When Ru(Me-amd)2(CO)2 adsorbed on Ru(0001) precovered with 10.1 H per nm² (1.59 nm² cell, Me-amd: N,N'-dimethylacetamidinate) is calculated with rev-vdW-DF2 (remark: the search may have missed a lower arrangement of the layer), the d_max(C-O) within the adsorbate is 1.20 Å.
When the Ir(C2H4)2(acetylacetonato) complex on Ir(111) pre-dosed with 7.4 Si per nm² (1.61 nm² cell, acac: acetylacetonate) is calculated with rev-vdW-DF2, the d_max(C-O) within the adsorbate is 1.49 Å.